DFT results

Zn3Se2S [Imm2] / r2SCAN meta-GGA / average distance from S to its 4 nearest neighbors 2.347 Å
monoclinic Li₂H₂SO₅ [#4] / DFT (PBEsol) / average distance from S to its 4 nearest neighbors 1.486 Å
In2GaAlSe3S3 [P1] / DFT (PBE) / average distance from S to its 4 nearest neighbors 2.611 Å
orthorhombic ordered Cd₀.₂₅Zn₀.₇₅Se₀.₁₂₅S₀.₆₂₅Te₀.₂₅ [#35] / DFT (PBE) / average distance from S to its 4 nearest neighbors 2.453 Å
monoclinic ordered Mg₀.₅Cd₀.₅Se₀.₅S₀.₅ [#8] / DFT (PBEsol) / average distance from S to its 4 nearest neighbors 2.503 Å / average distance from Se to its 4 nearest neighbors 2.588 Å
monoclinic ordered LiGaSe₀.₅S₁.₅ [#8] / DFT (PBEsol) / average distance from S to its 4 nearest neighbors 2.386 Å / average distance from Se to its 4 nearest neighbors 2.362 Å
monoclinic Hg₄Zn₂S₃Te₃ [#6] / DFT (PBEsol) / average distance from S to its 4 nearest neighbors 2.517 Å